Simulation summary

PET-OMat-S (machine-learned potential) predicts that Zr4GeSi (P4/mcc) has an elastic stiffness c44 of 101.0 GPa, a Poisson's ratio (Hill) of 0.211, a longitudinal acoustic velocity (polycrystalline average) of 6.037 km s⁻¹, a transverse elastic wave velocity in the polycrystal of 3.655 km s⁻¹ and a θ_D from the mean sound velocity of 444.6 K.

DFT-PBEsol gives VTlF2 (R-3m, #166) an elastic stiffness c44 of -0.07 GPa and a largest on-site spin moment of 2.355 μB.

PET-MAD-S 1.6 (machine-learned potential) predicts that Hf7ZrC3N5 (P3m1, #156) has an elastic stiffness c44 of 115.0 GPa and a Poisson's ratio (Hill) of 0.227.

EAM (force field) gives PtPd2Al (I4/mcm, #140) (remark: doubtful) an elastic stiffness c44 of 73.22 GPa, a Poisson's ratio (Hill) of 0.376, a longitudinal acoustic velocity (polycrystalline average) of 4.754 km s⁻¹, a transverse elastic wave velocity in the polycrystal of 2.118 km s⁻¹ and a θ_D from the mean sound velocity of 289.1 K.

PET-MAD-S 1.6+D3(BJ) (machine-learned potential) gives SrCaIn2Al2Se8 (P422, #89) an elastic stiffness c44 of 17.14 GPa, a maximum zone-centre vibrational frequency of the computational cell of 392.5 cm-1, a Poisson's ratio (Hill) of 0.262, a longitudinal acoustic velocity (polycrystalline average) of 3.702 km s⁻¹, a transverse elastic wave velocity in the polycrystal of 2.102 km s⁻¹ and a θ_D from the mean sound velocity of 230.9 K.

PET-MAD-S 1.6 (machine-learned potential) gives IrPd3As8 (R-3, #148) an elastic stiffness c44 of 75.81 GPa, a Poisson's ratio (Hill) of 0.279, a longitudinal acoustic velocity (polycrystalline average) of 4.974 km s⁻¹, a transverse elastic wave velocity in the polycrystal of 2.756 km s⁻¹ and a θ_D from the mean sound velocity of 347.3 K.

MACE-MPA-0 (machine-learned potential) predicts that SrMnPdAs2 (I-4m2, #119) (remark: doubtful: it relaxed to a cell whose proportions differ from the given one's by over 8%) has an elastic stiffness c44 of 20.49 GPa, a Poisson's ratio (Hill) of 0.327, a longitudinal acoustic velocity (polycrystalline average) of 3.611 km s⁻¹, a transverse elastic wave velocity in the polycrystal of 1.830 km s⁻¹ and a θ_D from the mean sound velocity of 220.8 K.

SevenNet-0 (machine-learned potential) predicts that PbVAsO6 (P312, #149) has an elastic stiffness c44 of 29.15 GPa, a Poisson's ratio (Hill) of 0.340, a longitudinal acoustic velocity (polycrystalline average) of 4.900 km s⁻¹, a transverse elastic wave velocity in the polycrystal of 2.415 km s⁻¹ and a θ_D from the mean sound velocity of 339.8 K.

SevenNet-l3i5 (machine-learned potential) predicts that Mg6PtAg2 (P-3m1, #164) has an elastic stiffness c44 of 6.63 GPa, a Poisson's ratio (Hill) of 0.425, a longitudinal acoustic velocity (polycrystalline average) of 3.562 km s⁻¹, a transverse elastic wave velocity in the polycrystal of 1.287 km s⁻¹ and a θ_D from the mean sound velocity of 162.6 K.

DFT-PBEsol gives Ga2CrAlO6 (R3, #146) an elastic stiffness c44 of 109.5 GPa, a maximum zone-centre vibrational frequency of the computational cell of 685.5 cm-1, a largest on-site spin moment of 2.783 μB, a spin-orbit-induced magnetic anisotropy energy (positive for an easy axis) of 0.001 meV atom⁻¹, a magnetocrystalline anisotropy energy density (positive for an easy axis) of 0.022 MJ/m³ and an orbital moment of the most magnetic element of -0.032 μB.

vdW-DF-cx gives RbHI2 (I4/mcm, #140) an elastic stiffness c44 of 3.19 GPa, a maximum zone-centre vibrational frequency of the computational cell of 946.2 cm-1, a Poisson's ratio (Hill) of 0.293, a longitudinal acoustic velocity (polycrystalline average) of 2.114 km s⁻¹, a transverse elastic wave velocity in the polycrystal of 1.143 km s⁻¹ and a θ_D from the mean sound velocity of 114.3 K.

MACE-MPA-0 (machine-learned potential) gives NbTa8 (I4/mmm, #139) an elastic stiffness c44 of 31.86 GPa, a maximum zone-centre vibrational frequency of the computational cell of 160.4 cm-1, a Poisson's ratio (Hill) of 0.423, a longitudinal acoustic velocity (polycrystalline average) of 3.918 km s⁻¹, a transverse elastic wave velocity in the polycrystal of 1.431 km s⁻¹ and a θ_D from the mean sound velocity of 183.6 K.

PET-OMat-S (machine-learned potential) predicts that CrIr2 (P-62m, #189) has an elastic stiffness c44 of 142.7 GPa, a Poisson's ratio (Hill) of 0.295, a longitudinal acoustic velocity (polycrystalline average) of 5.428 km s⁻¹, a transverse elastic wave velocity in the polycrystal of 2.928 km s⁻¹ and a θ_D from the mean sound velocity of 407.7 K.

DFT-PBEsol gives Zn2SnSiAs4 (I-42m) an elastic stiffness c44 of 48.22 GPa, a Poisson's ratio (Hill) of 0.272, a longitudinal acoustic velocity (polycrystalline average) of 4.742 km s⁻¹, a transverse elastic wave velocity in the polycrystal of 2.655 km s⁻¹ and a θ_D from the mean sound velocity of 309.4 K.

SevenNet-l3i5 (machine-learned potential) gives SrPdF6 (R-3m, #166) an elastic stiffness c44 of 20.86 GPa, a Poisson's ratio (Hill) of 0.391, a longitudinal acoustic velocity (polycrystalline average) of 3.767 km s⁻¹, a transverse elastic wave velocity in the polycrystal of 1.593 km s⁻¹ and a θ_D from the mean sound velocity of 223.2 K.

MACE-MPA-0 (machine-learned potential) gives ScAgGa (P-62m, #189) an elastic stiffness c44 of 42.14 GPa, a Poisson's ratio (Hill) of 0.316, a longitudinal acoustic velocity (polycrystalline average) of 4.316 km s⁻¹, a transverse elastic wave velocity in the polycrystal of 2.239 km s⁻¹ and a θ_D from the mean sound velocity of 281.4 K.

PET-MAD-S 1.6 (machine-learned potential) gives BSi2As (I-42d, #122) an elastic stiffness c44 of 96.38 GPa, a Poisson's ratio (Hill) of 0.211, a Vickers hardness predicted by an empirical model of 11.53 GPa, a longitudinal acoustic velocity (polycrystalline average) of 7.579 km s⁻¹, a transverse elastic wave velocity in the polycrystal of 4.588 km s⁻¹ and a θ_D from the mean sound velocity of 596.2 K.

MACE-MPA-0 (machine-learned potential) gives ScAg2InO4 (P-3m1, #164) an elastic stiffness c44 of 13.20 GPa and a Poisson's ratio (Hill) of 0.356.

PET-MAD-S 1.6 (machine-learned potential) predicts that HgPo (P3121, #152) has an elastic stiffness c44 of 14.85 GPa, a Poisson's ratio (Hill) of 0.276, a longitudinal acoustic velocity (polycrystalline average) of 1.643 km s⁻¹, a transverse elastic wave velocity in the polycrystal of 0.914 km s⁻¹ and a θ_D from the mean sound velocity of 93.13 K.

MACE-MPA-0 (machine-learned potential) predicts that InTiO2 (C2/m, #12) has an elastic stiffness c44 of 28.51 GPa, a Poisson's ratio (Hill) of 0.340, a longitudinal acoustic velocity (polycrystalline average) of 5.419 km s⁻¹, a transverse elastic wave velocity in the polycrystal of 2.670 km s⁻¹ and a θ_D from the mean sound velocity of 359.4 K.

MACE-MPA-0 (machine-learned potential) predicts that MnCo6P4 (P-6m2, #187) has an elastic stiffness c44 of 97.18 GPa and a Poisson's ratio (Hill) of 0.305.

EAM (force field) gives Ta4WMo5 (P4/mmm, #123) an elastic stiffness c44 of 105.4 GPa, a Poisson's ratio (Hill) of 0.319, a longitudinal acoustic velocity (polycrystalline average) of 5.097 km s⁻¹, a transverse elastic wave velocity in the polycrystal of 2.630 km s⁻¹ and a θ_D from the mean sound velocity of 344.1 K.

PET-MAD-S 1.6 (machine-learned potential) gives chalcopyrite AgTlS2 an elastic stiffness c44 of 20.00 GPa, a Poisson's ratio (Hill) of 0.389, a longitudinal acoustic velocity (polycrystalline average) of 3.382 km s⁻¹, a transverse elastic wave velocity in the polycrystal of 1.439 km s⁻¹ and a θ_D from the mean sound velocity of 164.2 K.

MACE-MPA-0 (machine-learned potential) gives AgCu2 (P3112, #151) an elastic stiffness c44 of 31.98 GPa, a Poisson's ratio (Hill) of 0.367, a longitudinal acoustic velocity (polycrystalline average) of 4.118 km s⁻¹, a transverse elastic wave velocity in the polycrystal of 1.889 km s⁻¹ and a θ_D from the mean sound velocity of 262.1 K.

MEAM (force field) predicts that Pt3Al2 (P63/mmc, #194) has an elastic stiffness c44 of 59.23 GPa, a Poisson's ratio (Hill) of 0.341, a longitudinal acoustic velocity (polycrystalline average) of 4.526 km s⁻¹, a transverse elastic wave velocity in the polycrystal of 2.223 km s⁻¹ and a θ_D from the mean sound velocity of 292.7 K.

PET-OMat-S (machine-learned potential) gives Ga4Al3P3As4 (R3m) an elastic stiffness c44 of 37.44 GPa, a Poisson's ratio (Hill) of 0.243 and a Vickers hardness predicted by an empirical model of 6.386 GPa.

DFT-r2SCAN predicts that AgAlS2 (P3m1, #156) has an elastic stiffness c44 of 21.71 GPa, a Poisson's ratio (Hill) of 0.322, a longitudinal acoustic velocity (polycrystalline average) of 5.395 km s⁻¹, a transverse elastic wave velocity in the polycrystal of 2.767 km s⁻¹ and a θ_D from the mean sound velocity of 350.2 K.

EAM (force field) predicts that Pt2NiAg (R-3m, #166) has an elastic stiffness c44 of 40.60 GPa, a Poisson's ratio (Hill) of 0.370, a longitudinal acoustic velocity (polycrystalline average) of 3.995 km s⁻¹, a transverse elastic wave velocity in the polycrystal of 1.817 km s⁻¹ and a θ_D from the mean sound velocity of 252.3 K.

SevenNet-l3i5 (machine-learned potential) gives Nb6Al7 (R-3m, #166) an elastic stiffness c44 of 44.76 GPa, a maximum zone-centre vibrational frequency of the computational cell of 577.2 cm-1, a Poisson's ratio (Hill) of 0.337, a longitudinal acoustic velocity (polycrystalline average) of 6.331 km s⁻¹, a transverse elastic wave velocity in the polycrystal of 3.141 km s⁻¹ and a θ_D from the mean sound velocity of 411.4 K.

DFT-PBEsol predicts that Rb2NiCl5 (I4mm, #107) has an elastic stiffness c44 of 8.43 GPa, a maximum zone-centre vibrational frequency of the computational cell of 363.3 cm-1, a largest on-site spin moment of 0.645 μB, a Poisson's ratio (Hill) of 0.290, a longitudinal acoustic velocity (polycrystalline average) of 2.788 km s⁻¹ and a transverse elastic wave velocity in the polycrystal of 1.515 km s⁻¹.

SevenNet-0 (machine-learned potential) gives Ta3Ni2 (I4/mmm) an elastic stiffness c44 of 48.19 GPa and a Poisson's ratio (Hill) of 0.413.

DFT-PBEsol gives NbNiSn (F-43m, #216) an elastic stiffness c44 of 64.75 GPa, a Poisson's ratio (Hill) of 0.308, a longitudinal acoustic velocity (polycrystalline average) of 5.418 km s⁻¹, a transverse elastic wave velocity in the polycrystal of 2.854 km s⁻¹ and a θ_D from the mean sound velocity of 366.4 K.